Computed values

reaction Ir(EtCp)(cod)* → Ir(EtCp)* + cod* on Ir(211) precovered with 7.7 CO per nm², 1.82 nm² cell, cod: 1,5-cyclooctadiene / harmonic transition-state theory on rev-vdW-DF2 (remark: this method missed its lab check on clean surfaces' barriers; the path may rise further; only an estimate, as no saddle converged; may be too fast, as any rise to the separated fragments isn't counted) / base-10 logarithm of the forward reaction rate constant in s⁻¹ at 200 °C: -25.2 / base-10 logarithm of the forward reaction rate constant in s⁻¹ at 300 °C: -18.4 / base-10 logarithm of the forward reaction rate constant in s⁻¹ at 400 °C: -13.6 / decadic logarithm of the reactive sticking coefficient at 300 °C in the absence of blocking by the layer: -21.3